First-principles data

When orthorhombic Ba1 Cl1 O3 V1 in Pnma, orthorhombic is calculated with DFT (r2SCAN), the Ba RMS displacement per axis at 298 K is 0.105 angstrom, the V RMS displacement per axis at 298 K is 0.083 angstrom, the O RMS displacement per axis at 298 K is 0.108 angstrom and the Cl RMS displacement per axis at 298 K is 0.121 angstrom.
We ran HSE06 + spin-orbit coupling on holes in the valence band of yavapaiite-type BaGe(PO4)2 and found that its Seebeck coefficient (1e+18 cm⁻³ doping, 600 K) is 753 uV/K, its Seebeck coefficient (1e+19 cm⁻³ doping, 600 K) is 555 uV/K, its Seebeck coefficient (1e+20 cm⁻³ doping, 600 K) is 357 uV/K and its Seebeck coefficient (1e+21 cm⁻³ doping, 600 K) is 162 uV/K.